DFT results

monoclinic Au5La4Ge2 (P2/m)
functional: r²SCAN
width of hyperbolic range: 0.00 eV
mean interband ε2 from 800 to 2500 nm: 32

monoclinic Ga2Rh4Sr3 (C2/m)
functional: r²SCAN
absorption of a small sphere in water (400 to 700 nm): 17 μm²/μm³
absorption of a small sphere in water (700 to 1350 nm): 5.7 μm²/μm³

C7H7ClO4 (P-1)
functional: r2SCAN+rVV10
mean Bader basin volume (C): 8.9 Å³
mean Bader basin volume (H): 3.5 Å³
mean Bader basin volume (O): 17.5 Å³
mean Bader basin volume (Cl): 27.8 Å³

orthorhombic AuAg2Te3 (Immm)
functional: r²SCAN
interband ε2 (3 eV): 14
interband ε2 (5 eV): 5.6

rhombohedral Pb2SbBr (R-3m)
functional: r2SCAN+rVV10
volume: 33.0 Å³/atom

triclinic C9H12LiNO3 (P-1)
functional: r2SCAN+rVV10
quadrupole coupling size (N): 2.55 MHz
highest NQR line (N): 1.99 MHz

triclinic MoVCrO7 (P-1)
functional: r2SCAN+U
elastic constant (C44): 24.0 GPa
elastic constant (C55): 21.9 GPa
elastic constant (C66): 24.4 GPa
elastic constant (C14): 4.7 GPa
elastic constant (C15): -18.1 GPa
elastic constant (C16): 2.7 GPa

monoclinic La6SiBi2Te3 (C2/m)
functional: r2SCAN+rVV10
mean Bader charge (La): 1.55 e
mean Bader charge (Si): -1.98 e
mean Bader charge (Bi): -1.59 e
mean Bader charge (Te): -1.37 e

triclinic Ta3Ti4Al3Ca10Si10O50 (P-1)
functional: r²SCAN
volume: 11.5 Å³/atom

tetragonal SnNi4Ca2As3 (P-4m2), Sn-119 Moessbauer spectrometry
functional: r²SCAN
isomer shift against CaSnO3 or SnO2 (Sn): 1.88 mm/s
quadrupole splitting (Sn): 1.76 mm/s
field gradient Vzz (Sn): -21.2 ×10²¹ V/m²
field gradient's asymmetry (Sn): 0.00

orthorhombic TaSe2S (Cmcm)
functional: r2SCAN+rVV10
absorption of a small sphere in water (400 to 700 nm): 11 μm²/μm³
absorption of a small sphere in water (700 to 1350 nm): 9.8 μm²/μm³

orthorhombic SnFe5 (Cmmm)
functional: r²SCAN
energy of formation: 0.05 eV/atom

orthorhombic Au2Rb5OCl (Immm)
functional: r2SCAN+rVV10
computed band gap: 1.00 eV

monoclinic FeMn4O8 (C2/m)
functional: r2SCAN+U
energy above hull: 92 meV/atom
density: 4.43 g/cm³

monoclinic Pt2LaCa2 (P21/m)
functional: r²SCAN
states at the Fermi level: 0.50 per eV per atom

half-Heusler MgAuSn (F-43m)
functional: r²SCAN
remark: metallic, and in good metals electrons carry most of the heat
electronic thermal conductivity by Wiedemann Franz at 300 K: 99 W/(m K)
bulk over shear modulus: 2.64
longitudinal sound speed: 3.76 km/s
transverse sound speed: 1.89 km/s
mean sound speed: 2.12 km/s
Debye temperature: 224 K
minimum lattice thermal conductivity: 0.53 W/(m K)

monoclinic ordered In0.5Al0.5Se (Cm)
functional: r2SCAN+rVV10
energy of formation: -0.77 eV/atom

tetragonal Ca8As5I (I-4)
functional: r2SCAN+rVV10
bulk modulus: 46 GPa

MnIrPd6 (Fm-3m)
functional: r²SCAN
shear modulus: 70.4 GPa
Young's modulus: 189 GPa
Poisson ratio: 0.34
density: 12.5 g/cm³
hydrostatic bulk modulus: 196 GPa
universal anisotropy index: 1.4

Na2Co2(C2O4)3·2H2O (P21/c)
functional: r2SCAN+U+rVV10
energy above hull: 76 meV/atom
density: 2.53 g/cm³

monoclinic RuCaBO5 (C2/c)
functional: r²SCAN
field gradient Vzz (Ca): 6.24 ×10²¹ V/m²
field gradient's asymmetry (Ca): 0.49
quadrupole coupling size (Ca): 6.16 MHz
highest NQR line (Ca): 1.29 MHz
field gradient Vzz (Ru): -9.31 ×10²¹ V/m²
field gradient's asymmetry (Ru): 0.29

BiSc4Te3 (Cmmm)
functional: r2SCAN+rVV10
states at the Fermi level: 0.64 per eV per atom

tetragonal NpBa4N5 (I4)
functional: r²SCAN
field gradient Vzz (Ba): 15.8 ×10²¹ V/m²
field gradient's asymmetry (Ba): 0.99
quadrupole coupling size (Ba): 90.1 MHz
highest NQR line (Ba): 51.9 MHz

orthorhombic MnSrBaS3 (Pnma)
functional: r2SCAN+rVV10
bulk over shear modulus: 1.79
longitudinal sound speed: 4.52 km/s
transverse sound speed: 2.56 km/s
mean sound speed: 2.84 km/s
Debye temperature: 289 K
minimum lattice thermal conductivity: 0.62 W/(m K)